DFT results

AlTi3 [P63/mmc], site-exchange disorder, degree of long-range order η = 0.75, 1 for perfect order, 0 for a random alloy | PBEsol | shortest distance from Al to the nearest Al 2.77 Å | shortest distance from Al to the nearest Ti 2.76 Å | shortest distance from Ti to the nearest Ti 2.72 Å
AlOs [Pm-3m], site-exchange disorder, degree of long-range order η = 0.75, 1 for perfect order, 0 for a random alloy | PBEsol | shortest distance from Al to the nearest Al 2.53 Å | shortest distance from Al to the nearest Os 2.46 Å | shortest distance from Os to the nearest Os 2.49 Å
Mo3Al (amorphous), liquid-quenched | PBEsol (remark: a learned potential made the glass) | shortest distance from Al to the nearest Al 2.45 Å | shortest distance from Al to the nearest Mo 2.45 Å | shortest distance from Mo to the nearest Mo 2.31 Å
Ru [P63/mmc], random substitution of ruthenium by aluminum, 6.2 defects per 100 lattice sites | PBEsol | shortest distance from Al to the nearest Al 2.71 Å | shortest distance from Al to the nearest Ru 2.60 Å | shortest distance from Ru to the nearest Ru 2.56 Å
AlRh [Pm-3m], randomly located aluminum vacancy defects (V_Al), 2.8 defects per 100 lattice sites, i.e. 6% of the Al sublattice | PBEsol | shortest distance from Al to the nearest Al 2.89 Å | shortest distance from Al to the nearest Rh 2.49 Å | shortest distance from Rh to the nearest Rh 2.90 Å
AlRu [Pm-3m], random substitution of aluminum by ruthenium, 6.1 defects per 100 lattice sites, i.e. 12% of the Al sublattice | PBEsol | shortest distance from Al to the nearest Al 2.87 Å | shortest distance from Al to the nearest Ru 2.49 Å | shortest distance from Ru to the nearest Ru 2.49 Å
TaN [Fm-3m], random substitution of tantalum by aluminum, 5.8 defects per 100 lattice sites, i.e. 12% of the Ta sublattice | PBEsol (remark: the perfect host distorts too) | shortest distance from Al to the nearest Al 2.87 Å | shortest distance from Al to the nearest Ta 3.00 Å | shortest distance from Al to the nearest N 1.94 Å | shortest distance from Ta to the nearest Ta 2.74 Å | shortest distance from Ta to the nearest N 2.10 Å | shortest distance from N to the nearest N 2.70 Å
ZrAl (amorphous), liquid-quenched | PBEsol (remark: a learned potential made the glass) | shortest distance from Al to the nearest Al 2.40 Å | shortest distance from Al to the nearest Zr 2.62 Å | shortest distance from Zr to the nearest Zr 2.66 Å
AlAu [P21/m], randomly located aluminum vacancy defects (V_Al), 6.0 defects per 100 lattice sites, i.e. 12% of the Al sublattice | PBEsol (remark: the perfect host distorts too; a cell changed shape, which a film might not allow) | shortest distance from Al to the nearest Al 2.78 Å | shortest distance from Al to the nearest Au 2.48 Å | shortest distance from Au to the nearest Au 2.76 Å
AlCu3 [Pmmn], randomly located copper vacancy defects (V_Cu), 6.2 defects per 100 lattice sites, i.e. 8% of the Cu sublattice | PBEsol (remark: a cell changed shape, which a film might not allow) | shortest distance from Al to the nearest Al 3.32 Å | shortest distance from Al to the nearest Cu 2.41 Å | shortest distance from Cu to the nearest Cu 2.41 Å
amorphous Rh65Al35, melt-quenched | PBEsol (remark: a learned potential made the glass) | shortest distance from Al to the nearest Al 2.58 Å | shortest distance from Al to the nearest Rh 2.33 Å | shortest distance from Rh to the nearest Rh 2.45 Å